harmonic transition-state theory on r²SCAN+rVV10//rev-vdW-DF2 predicts that the reaction Si2H6* → 2 SiH3* on Ru(0001) precovered with 5.9 Cl per nm² (1.02 nm² cell) (remark: the same calculation in rev-vdW-DF2 missed its lab check on clean surfaces' barriers; an adsorbate has partly split; it may split as it lands; the barrier may be too low, as DFT didn't follow the whole path) has a log10 kf(200 °C) in s⁻¹ of 7.8, a log10 kf(300 °C) in s⁻¹ of 8.6 and a log10 kf(400 °C) in s⁻¹ of 9.2.

harmonic transition-state theory on rev-vdW-DF2 predicts that CH3CHCH2NCH3* dissociating to CH3CHCHNCH3* + H* on Al/Cu-terminated θ-CuAl2(101) (remark: this method missed its lab check on barriers; the surface itself rearranges) has a log10 kf(200 °C) in s⁻¹ of 3.7, a log10 kf(300 °C) in s⁻¹ of 5.6 and a log10 kf(400 °C) in s⁻¹ of 6.8.